First-principles data

hexagonal TlGdS2 [P63/mmc, hexagonal]
functional: DFT-HSE06
theoretical Eg^dir: 2.27 eV
theoretical energy gap including spin-orbit interaction: 1.93 eV

orthorhombic La3Cu4Ge4 [Immm, orthorhombic]
functional: DFT-r2SCAN
elastic modulus c44: 56.1 GPa
elastic modulus c55: 50.8 GPa
elastic modulus c66: 53.0 GPa